Crystal  Space group  Case  Theory  Remark  Result  experimental value
CaLa2S4  I-42d  -  r2SCAN+rVV10  -  lattice thermal conductivity along a at 300 K by the Boltzmann equation in r2SCAN 2.10 W/(m K); lattice thermal conductivity along b at 300 K by the Boltzmann equation in r2SCAN 2.10 W/(m K); lattice thermal conductivity along c at 300 K by the Boltzmann equation in r2SCAN 1.80 W/(m K); free path beyond which half of the heat is carried at 300 K by the Boltzmann equation in r2SCAN 23.5 nm; mean lattice thermal conductivity with one isotope of each element at 300 K by the Boltzmann equation in r2SCAN 2.01 W/(m K); share of the heat-carrying phonons' scattering that is by four-phonon collisions at 300 K by the Boltzmann equation in r2SCAN 6.4 %  CaLa2S4 (cubic, I-43d): thermal conductivity = 1.7 W/(m K) (300 K)
Na5Co3F12  P-1  temperature: 300  Boltzmann equation in PET-OMat, on a structure that the potential relaxed and DFT didn't  without scattering by spins  lattice thermal conductivity along b at 300 K by the Boltzmann equation in a learned potential 1.27 W/(m K); lattice thermal conductivity along c at 300 K by the Boltzmann equation in a learned potential 1.52 W/(m K)  -
LaPd4Sn12  Im-3  -  PBEsol  -  energy of formation -0.41 eV/atom  -
MgCd2Se3  Imm2  -  r2SCAN+rVV10  -  lattice thermal conductivity along a at 300 K by the Boltzmann equation in r2SCAN 5.64 W/(m K); lattice thermal conductivity along b at 300 K by the Boltzmann equation in r2SCAN 4.18 W/(m K); lattice thermal conductivity along c at 300 K by the Boltzmann equation in r2SCAN 4.99 W/(m K); free path beyond which half of the heat is carried at 300 K by the Boltzmann equation in r2SCAN 120.2 nm; mean lattice thermal conductivity with one isotope of each element at 300 K by the Boltzmann equation in r2SCAN 5.03 W/(m K); share of the heat-carrying phonons' scattering that is by four-phonon collisions in r2SCAN with dispersion forces at 300 K 21.2 %  -
ordered Ga0.5Al0.5Se  P-6m2  -  ensemble Monte Carlo (on r2SCAN's valleys corrected by HSE06)  -  drift velocity of electrons at 20 kV/cm 0.147 10⁷ cm/s  -
ScTi2N2  Immm  -  r2SCAN  -  phonon-limited resistivity at 300 K 26.5 μΩ cm  -
PdSb2  Pa-3  -  r2SCAN+rVV10  -  shear modulus 38 GPa; Young's modulus 102 GPa  -
ZnTiN2  Pna21  -  HSE06+D3  -  calculated least direct gap 4.05 eV; density 5.04 g/cm³; energy above competing phases 26 meV/atom  -
Sb2TeSe2  R3m  -  an independent-particle absorption spectrum (r2SCAN, shifted to HSE06's gap)  -  calculated height of the onset of absorption above the band gap 0.02 eV; birefringence at 589 nm 2.354; refractive index at 589 nm 5.31  -
Ag2HgGeS4  I-42m  -  r2SCAN+rVV10  -  bulk modulus 64 GPa  -
(110) chalcopyrite cadmium germanium diarsenide surface  -  -  r2SCAN+rVV10  -  ionization energy 5.25 eV  -
(010) Ca3Cu4Zn4 surface  Immm  -  r2SCAN  perhaps lowered by a distortion  surface energy 0.83 J/m2  -